| Formula | Space group | Theory | Average DOS within approximately ±0.2 eV of the Fermi level [states/eV per atom] | Spin polarisation near the Fermi level [%] | Maximum site-projected spin moment [μB] |
|---|---|---|---|---|---|
| AlLa₂NiO₆ | R3̄, no. 148 | DFT (LDA) | 0.298 | 97.58 | 0.739 |